Simulation summary

compound	symmetry	method	average volume per atom [Å³/atom]
calcium indium oxide (Ca2In2O5)	C2/c, no. 15	GGA-PBEsol	13.6